First-principles data

When YCl3 [P63/m] (-2.4% uniaxial strain along [0001]) is calculated with DFT (r2SCAN), the E_strain is 0.717 meV atom⁻¹ and the axial stress under uniaxial loading (tensile positive) is -0.613 GPa. When Mg6N2PSb [#123] (uniaxially strained by -2.4% along [110]) is calculated with DFT-PBEsol, the E_strain is 5.152 meV atom⁻¹ and the axial stress under uniaxial loading (tensile positive) is -4.523 GPa. When gallium aluminum nitride (Ga2AlN3) [#156] (biaxial ε_∥ = +1.5%, (0001) plane) is calculated with SevenNet-l3i5+D3(BJ) (machine-learned potential), the E_strain is 6.411 meV atom⁻¹ and the mean in-plane normal stress in the tension-positive convention is 5.985 GPa. We ran MACE-MPA-0+D3(BJ) (machine-learned potential) on lead bromide (PbBr2) [#136] ((001) plane strained biaxially by +1%, remaining dimensions unchanged) and found that its E_strain is 1.340 meV atom⁻¹ and its mean in-plane normal stress in the tension-positive convention is 0.548 GPa. We ran MACE-MPA-0 (machine-learned potential) on TaRuO4 [P21/c] (+3.6% uniaxial strain along [001]) and found that its E_strain is 11.04 meV atom⁻¹ and its axial stress under uniaxial loading (tensile positive) is 9.411 GPa. When TlGaPAs [#156] (uniaxially strained by -2% along [0001]) is calculated with MACE-MPA-0 (machine-learned potential), the E_strain is 2.709 meV atom⁻¹ and the axial stress under uniaxial loading (tensile positive) is -1.664 GPa. We ran SevenNet-l3i5 (machine-learned potential) on rubidium tungsten oxide (RbW2O6) [#225] (biaxial ε_∥ = +1.5%, (001) plane) and found that its E_strain is 8.806 meV atom⁻¹ and its mean in-plane normal stress in the tension-positive convention is 6.513 GPa. We ran DFT (LDA) on PbCd6HgSe8 [Pm] (+1.5% biaxial strain in the (001) plane, other dimensions held) and found that its E_strain is 4.547 meV atom⁻¹ and its mean in-plane normal stress in the tension-positive convention is 1.636 GPa. We ran DFT (r2SCAN) on a freestanding sheet of ZrTiSe2Te2 (biaxially strained in plane by +0.75%) and found that its E_strain is 1.091 meV atom⁻¹ and its average in-plane stress (tensile positive) is 0.549 N/m. When a freestanding sheet of PdPtSe2S2 (uniaxial strain of +2.25% parallel to the shortest primitive vector) is calculated with DFT-PBE, the E_strain is 3.930 meV atom⁻¹ and the uniaxial membrane stress (negative in compression) is 1.152 N/m. We ran PET-MAD-S 1.6 (machine-learned potential) on Ti2SiGe [#47] (+4.5% shear, axes [010] and [001]) and found that its E_strain is 0.314 meV atom⁻¹ and its shear component of the stress tensor is 0.028 GPa. We ran DFT-PBE on HfV2C2Si [#156] (biaxial ε_∥ = -2.4%, (0001) plane) (remark: doubtful) and found that its E_strain is 13.47 meV atom⁻¹. When magnesium cadmium zinc oxide (Mg6CdZnO8) [#123] (uniaxially strained by -1% along [001]) is calculated with SevenNet-l3i5 (machine-learned potential), the E_strain is 0.634 meV atom⁻¹ and the axial stress under uniaxial loading (tensile positive) is -1.980 GPa. When pyrite-type CdS2 [#205] (uniaxially strained by +3% along [111]) is calculated with optB88-vdW, the E_strain is 3.987 meV atom⁻¹ and the axial stress under uniaxial loading (tensile positive) is 1.988 GPa. When gray antimony (Sb) (uniaxially strained by -2.25% along [1-100]) is calculated with SevenNet-l3i5 (machine-learned potential), the E_strain is 1.956 meV atom⁻¹ and the axial stress under uniaxial loading (tensile positive) is -0.839 GPa. When orthorhombic-II HfO2 (biaxial ε_∥ = -0.75%, (100) plane) is calculated with DFT (r2SCAN), the E_strain is 1.652 meV atom⁻¹ and the mean in-plane normal stress in the tension-positive convention is -3.402 GPa. When gallium aluminum oxide (Ga3AlO6) [#8] (uniaxially strained by +0.75% along [001]) is calculated with SevenNet-0 (machine-learned potential), the E_strain is 0.380 meV atom⁻¹ and the axial stress under uniaxial loading (tensile positive) is 1.541 GPa. When Ir2RhNiAl4 intermetallic [#99] (biaxial ε_∥ = +0.75%, (001) plane) is calculated with SevenNet-0 (machine-learned potential), the E_strain is 0.827 meV atom⁻¹ and the mean in-plane normal stress in the tension-positive convention is 1.378 GPa. We ran DFT-PBEsol on cesium barium tin iodide (Cs2BaSnI6) [#83] (biaxial ε_∥ = -0.5%, (001) plane) and found that its E_strain is 0.261 meV atom⁻¹ and its mean in-plane normal stress in the tension-positive convention is -0.160 GPa. When MnFePdNi5 [Immm] (+2.4% biaxial strain in the (010) plane) is calculated with MACE-MPA-0 (machine-learned potential), the E_strain is 15.37 meV atom⁻¹ and the mean in-plane normal stress in the tension-positive convention is 8.245 GPa. When Sn4SSe2Te [#47] (+6.75% shear, axes [001] and [010]) is calculated with rev-vdW-DF2, the E_strain is 4.943 meV atom⁻¹ and the shear component of the stress tensor is 0.803 GPa. When Hf4CN3 [#65] (biaxial ε_∥ = +1%, (001) plane) is calculated with PET-MAD-S 1.6 (machine-learned potential), the E_strain is 3.327 meV atom⁻¹ and the mean in-plane normal stress in the tension-positive convention is 4.432 GPa. We ran PET-MAD-S 1.6 (machine-learned potential) on scandium aluminum nitride (Sc4Al3N7) [#166] ((0001) plane strained biaxially by -4.5%, remaining dimensions unchanged) and found that its E_strain is 80.15 meV atom⁻¹ and its mean in-plane normal stress in the tension-positive convention is -31.80 GPa. When 1T-HfSe2 [P-3m1] (-1.5% biaxial strain in the (0001) plane) is calculated with SevenNet-0+D3(BJ) (machine-learned potential), the E_strain is 4.185 meV atom⁻¹ and the mean in-plane normal stress in the tension-positive convention is -1.880 GPa. When A-La2O3 (uniaxially strained by -1% along [0001]) is calculated with SevenNet-l3i5+D3(BJ) (machine-learned potential), the E_strain is 0.444 meV atom⁻¹ and the axial stress under uniaxial loading (tensile positive) is -0.873 GPa. When indium gallium aluminum oxide (In2GaAlO6) [#146] ((10-10) plane strained biaxially by +4.5%, remaining dimensions unchanged) is calculated with DFT-PBEsol, the E_strain is 52.21 meV atom⁻¹ and the mean in-plane normal stress in the tension-positive convention is 15.30 GPa. We ran DFT-PBE on cubic LaAlO3 [#221] (biaxial ε_∥ = -1%, (001) plane) and found that its E_strain is 2.717 meV atom⁻¹ and its mean in-plane normal stress in the tension-positive convention is -3.804 GPa. When Sn2OH2 [#12] (biaxial ε_∥ = -1.5%, (010) plane) is calculated with DFT (LDA), the E_strain is 1.835 meV atom⁻¹ and the mean in-plane normal stress in the tension-positive convention is -1.390 GPa. When stannite-type Cu2CdSnTe4 (biaxial ε_∥ = -1.2%, (001) plane) is calculated with DFT-PBEsol, the E_strain is 1.558 meV atom⁻¹ and the mean in-plane normal stress in the tension-positive convention is -0.692 GPa. When magnesium tin nitride (MgSnN2) [#156] ((0001) plane strained biaxially by -3%, remaining dimensions unchanged) is calculated with WC, the E_strain is 25.28 meV atom⁻¹ and the mean in-plane normal stress in the tension-positive convention is -10.05 GPa. We ran PET-OMAD-S (machine-learned potential) on hcp Cu [P63/mmc] (-2% biaxial strain in the (0001) plane) and found that its E_strain is 9.010 meV atom⁻¹ and its mean in-plane normal stress in the tension-positive convention is -6.670 GPa. We ran DFT-PBEsol on Rb2GeS3 [#12] (biaxial ε_∥ = +4.5%, (001) plane) and found that its E_strain is 9.060 meV atom⁻¹ and its mean in-plane normal stress in the tension-positive convention is 1.145 GPa.